Q: What does PET-OMat-S (machine-learned potential) give for niobium tantalum silicide (NbTa3Si4) (space group Pmmm, orthorhombic)?
A: The volume is 15.9 Å³ per atom.

Q: What does DFT (PBE) give for hafnium titanium vanadium sulfide (HfTi2VS8) (space group Pmmm, orthorhombic) (+2% biaxial strain in the (100) plane, other dimensions held)?
A: The mean distance to the nearest neighbour is 2.408 Å, the shortest distance from Ti to its first shell of neighbours is 2.380 Å and the longest distance from Ti to its first shell of neighbours is 2.676 Å.

Q: What does PET-MAD-S 1.6 (machine-learned potential) give for the Ti-Ru-In compound TiRu2In (space group P4/mmm, tetragonal)?
A: The formation energy is -0.45 eV per atom.

Task: estimate the MACE-MPA-0 (machine-learned potential) result for ZrTi3Si4 (space group Pmm2).
Answer: lowest optical phonon at the zone centre (negative if imaginary) 86.29 cm⁻¹

Q: What does r2SCAN meta-GGA give for In4PAs2Sb (space group P3m1)?
A: The shear modulus (Hill average) is 26.33 GPa, the Young's modulus (Hill average) is 68.08 GPa, the elastic constant C11 is 91.61 GPa, the elastic constant C12 is 40.68 GPa, the elastic constant C13 is 29.29 GPa and the elastic constant C33 is 111.3 GPa.

Q: What does r2SCAN meta-GGA give for zirconium tungsten titanium silicide (ZrW2TiSi4) (space group Pm, monoclinic) (+0.75% biaxial strain in the (001) plane)?
A: The density of states within about 0.2 eV of the Fermi level is 0.608 states/eV per atom.

Q: What does LDA (VWN) give for hafnium zirconium titanium nitride (Hf3ZrTi2N6) (space group P-1, triclinic) (+1.6% biaxial strain in the (001) plane)?
A: The calculated band gap is 0.00 eV.

Task: estimate the DFT (PBE) result for the Ir-In compound IrIn2 (space group Fddd, orthorhombic) (+1.6% biaxial strain in the (010) plane).
Answer: density of states within about 0.4 eV of the Fermi level 0.558 states/eV per atom, energy relative to the unstrained cell 5.501 meV/atom and mean in-plane stress, positive in tension 2.657 GPa

Task: estimate the r2SCAN meta-GGA result for strontium lead titanium oxide (SrPbTi2O6) (space group Pmm2, orthorhombic) (+3% shear strain between [001] and [100]).
Answer: mean distance to the nearest neighbour 2.004 Å, shortest distance from O to its first shell of neighbours 1.798 Å and longest distance from O to its first shell of neighbours 2.017 Å

When WN (phase not stated) is measured, the formation enthalpy is -24 kJ/mol.
Task: estimate the SevenNet-0 (machine-learned potential) result for tungsten nitride (WN) (space group P63/mmc, hexagonal).
Answer: formation energy -0.26 eV per atom

Q: What does MACE-MPA-0 (machine-learned potential) give for Cs2PdI6 (space group Fm-3m) (-2% uniaxial strain along [110])?
A: The volume is 44.3 Å³ per atom.

When BN (phase not stated) is measured, the band gap is 6.4 eV (300 K, indirect).
Q: What does PBE0+D4 give for w-BN (space group P63mc)?
A: The calculated band gap is 7.30 eV.

Task: estimate the DFT-LDA result for the Ag-Cu-Sn compound AgCu5Sn2 (space group Pm, monoclinic).
Answer: formation energy 0.02 eV per atom

Q: What does DFT (PBE) give for the Pt-Cu-Al compound Pt4CuAl10 (space group I4/mmm, tetragonal) (+2.4% uniaxial strain along [110], other dimensions held)?
A: The density of states within about 0.4 eV of the Fermi level is 0.374 states/eV per atom, the energy relative to the unstrained cell is 4.810 meV/atom and the uniaxial stress, positive in tension is 3.663 GPa.

Task: estimate the DFT (PBE) result for Al4AsPSb2 (space group Pm).
Answer: formation energy -0.32 eV per atom

Task: estimate the GLLB-SC result for Ge8SSe3Te4 (space group Pm, monoclinic) (+2.4% uniaxial strain along [010]).
Answer: hole mass (harmonic mean over directions) 0.265 m_e